amorphous SiO2 with 4.1 OH per nm², surface O atom (bonded to Si, and to C of the adsorbate; 2.3 Å below the adsorbate-free surface's top heavy atom) beside reacted C2H2 (inserted into a surface Si-O bond), coverage 0.69 per nm² by r2SCAN+rVV10 (remark: one small patch, and a learned potential made the glass; the surface is metastable, as it has a lower form; other products may be lower) -> internuclear distance of the oxygen-silicon bond 1.64 Å, d(O–C_ads) 1.36 Å